Cu7MgMo3O16(SO4) (space group Pm, No. 6); hybrid DFT (HSE06); computed band gap 3.18 eV
PrPtSn(10-10) slab (space group P-62m, No. 189); DFT (r2SCAN); work function 2.93 eV
Cu2WTe4 (space group P-421c); rev-vdW-DF2; formation energy 0.04 eV/atom
ZnIn2S4 (space group I-4); r2SCAN+rVV10; net magnetic moment 0.00 μB/atom